gaseous NiCp(NO) / PBE0-D3(BJ) / static dipole moment 1.37 D / E(HOMO) -6.61 eV / computed HOMO-LUMO gap 5.02 eV / zero-point vibrational energy 242.4 kJ/mol / S° at 298 K 339 J/(mol K)
gaseous Ir(CH2CHCHCH2)Cp / ωB97X-D3(BJ) / electric dipole magnitude 1.31 D